First-principles data

Formula & Case & Theory & Result \\
\hline
gaseous Nb(OH)4 & name: tetrahydroxoniobium & ωB97X-D3(BJ) & zero point energy (ZPE) 1.420 eV \\
gaseous Zn(CF3)⁺ & singlet, cation of: (trifluoromethyl)zinc & ωB97X-D3(BJ) & zero point energy (ZPE) 0.372 eV; smallest harmonic wavenumber 204 cm⁻¹; maximum harmonic vibrational wavenumber 1278 cm⁻¹ \\
gaseous SF5Br⁻ & doublet, anion of: bromopentafluorosulfur & ωB97X-D3(BJ) & zero point energy (ZPE) 0.396 eV; smallest harmonic wavenumber 104 cm⁻¹; maximum harmonic vibrational wavenumber 778 cm⁻¹ \\
gaseous MoCl(NCMe)2 & name: bis(acetonitrile)chloromolybdenum & ωB97X-D3(BJ) & zero point energy (ZPE) 2.567 eV \\
gaseous SnCl3(acac) & name: (acetylacetonato)trichlorotin & ωB97X-D3(BJ) & zero point energy (ZPE) 3.200 eV \\
gaseous SeO2(OH)2⁻ & doublet, anion of: dihydroxodioxoselenium & ωB97X-D3(BJ) & zero point energy (ZPE) 0.882 eV; smallest harmonic wavenumber 157 cm⁻¹; maximum harmonic vibrational wavenumber 3819 cm⁻¹ \\
gaseous HfOF2⁺ & doublet, cation of: difluorooxohafnium & ωB97X-D3(BJ) & zero point energy (ZPE) 0.162 eV \\
gaseous BCl3(NH3)⁺ & doublet, cation of: amminetrichloroboron & ωB97X-D3(BJ) & zero point energy (ZPE) 1.329 eV; smallest harmonic wavenumber 179 cm⁻¹; maximum harmonic vibrational wavenumber 3521 cm⁻¹ \\
gaseous S(OH)⁺ & triplet, cation of: hydroxosulfur & ωB97X-D3(BJ) & zero point energy (ZPE) 0.345 eV \\
gaseous MoO2H & name: hydridodioxomolybdenum & ωB97X-D3(BJ) & zero point energy (ZPE) 0.343 eV \\
gaseous MoCp2Cl2⁻ & doublet, in loosely held pieces, anion of: dichlorobis(cyclopentadienyl)molybdenum & ωB97X-D3(BJ) & zero point energy (ZPE) 4.702 eV \\
gaseous TaF5(CO)⁻ & doublet, anion of: carbonylpentafluorotantalum & ωB97X-D3(BJ) & zero point energy (ZPE) 0.477 eV; smallest harmonic wavenumber 74 cm⁻¹; maximum harmonic vibrational wavenumber 2008 cm⁻¹ \\
gaseous TaCl4(O2CH)⁻ & doublet, anion of: tetrachloro(formato)tantalum & ωB97X-D3(BJ) & zero point energy (ZPE) 0.786 eV \\
gaseous ZrCp2Me2⁺ & doublet, cation of: bis(cyclopentadienyl)dimethylzirconium & ωB97X-D3(BJ) & zero point energy (ZPE) 6.530 eV \\
gaseous Ni(allyl) & name: (allyl)nickel & ωB97X-D3(BJ) & zero point energy (ZPE) 1.881 eV \\
gaseous GeEtCl2⁺ & singlet, cation of: dichloro(ethyl)germanium & ωB97X-D3(BJ) & zero point energy (ZPE) 1.876 eV \\